According to BLYP, Rh4LiSn7 in Imma (far pair) (remark: doubtful: it includes the strain energy of another functional's geometry) has an interaction energy of the pair (negative for attraction) of 0.119 eV.
According to TM, Cu2As2ClF9 in P1 (intermediate defect pair) (remark: not the ground state; doubtful: it includes the strain energy of another functional's geometry) has an interaction energy of the pair (negative for attraction) of -0.478 eV.